additional iridium atom in the amorphous TiSi2O6 matrix, charge state q = 0, lowest-energy site per supercell, averaged over supercells
functional: r2SCAN+rVV10 on r2SCAN geometries
remark: not checked against measurements; a learned potential made the glass; the glass settled further in some cells
incorporation energy with respect to bulk Ir: 3.45 eV
solution energy referenced to the isolated Ir atom: -4.13 eV

one La interstitial in porous carbon-doped oxide (SiCOH) with a methyl-to-Si ratio of 2/3, charge state q = 0, lowest-energy site per supercell, averaged over supercells
functional: HSE06 on r2SCAN geometries
remark: not checked against measurements; the glass is a bond-switching model
solution energy referenced to the isolated La atom: -2.88 eV